Computed values

Calculations on Si3Sb4 (space group P6_3/m) with DFT-LDA yield a lowest optical phonon frequency at Γ (imaginary shown as negative) of -98.76 cm^-1.
With DFT (PBEsol), we obtain for LaPd4Zn (space group Cmmm) a lowest optical phonon frequency at Γ (imaginary shown as negative) of 57.82 cm^-1.
Calculations on SrCaCdAsSb (space group Cmc21) (+2% uniaxial strain along [100], other dimensions held) with r2SCAN meta-GGA yield a lowest optical phonon frequency at Γ (imaginary shown as negative) of 49.94 cm^-1.
With HSE06+D3(BJ), we obtain for ZrTe2 (space group R-3m) a lowest optical phonon frequency at Γ (imaginary shown as negative) of 105.2 cm^-1.
Calculations on V3Mo2 (space group R-3m) (-2.25% [0001] uniaxial strain, lateral dimensions fixed) with HSE06 hybrid DFT yield a lowest optical phonon frequency at Γ (imaginary shown as negative) of 215.0 cm^-1.
With HSE06 hybrid DFT, we obtain for α-SrSiO3 (space group C2/c) (biaxially strained by +0.8% in the (100) plane) a lowest optical phonon frequency at Γ (imaginary shown as negative) of 84.00 cm^-1.
With optB88-vdW, we obtain for Sr2CAs2ClBr (space group Cm) a lowest optical phonon frequency at Γ (imaginary shown as negative) of 34.22 cm^-1.
With r2SCAN meta-GGA, we obtain for Ag2HgGeTe4 (space group I-4) (biaxially strained by -1.5% in the (001) plane) a lowest optical phonon frequency at Γ (imaginary shown as negative) of 20.30 cm^-1.